First-principles data

AM05 predicts that cubic cesium sulfide (Cs$_2$S) in #225 has a theoretical band gap of 2.10 eV.
r2SCAN meta-GGA predicts that monoclinic Rb$_2$InScS$_4$ in #10 has a mean distance from the In site to its 6 nearest neighbours of 2.669 Å.